First-principles data

When the reaction RuCp2(g) + 1/3 (CH3)3CNH2(g) → Ru(s) + 2 CpH(g) + 1/3 CH3CCH(g) + 1/3 HCN(g) is calculated with optB88-vdW//rev-vdW-DF2 (remark: this method missed its lab check, putting depositions too far uphill), the reaction free energy with each gas at 1 bar (300 °C) is 0.15 eV.